ordered Hf0.5Ti0.5Te2 in #13 by rVV10 → theoretical electronic band gap 0.0 eV
Co3Al2Se6 in R3, spins up-up-down by WC → theoretical electronic band gap 0.0 eV